We ran PET-OMAD-S (machine-learned potential) on Cd2HgTe3 (space group I-4m2) (-1.6% biaxial strain in the (001) plane) and found that its strain energy is 1.878 meV per atom and its direction-averaged in-plane stress σ_ip (positive for tension) is -0.566 GPa.

When Ga4ZnCdO8 (space group C2/m) (ε_biax = +1% in the (001) plane, all other strains zero) is calculated with GFN1-xTB (tight binding), the strain energy is 1.551 meV per atom and the direction-averaged in-plane stress σ_ip (positive for tension) is 2.113 GPa.

When GeSi2 (space group Imm2) (biaxially strained by +1.6% in the (001) plane) is calculated with GFN1-xTB (tight binding), the strain energy is 4.281 meV per atom and the direction-averaged in-plane stress σ_ip (positive for tension) is 1.843 GPa.

We ran r2SCAN0 on MgCaCl4 (space group C2/m) (uniaxial strain ε = -1% along [010]) (remark: doubtful: it includes the strain energy of another functional's geometry) and found that its strain energy is 0.799 meV per atom.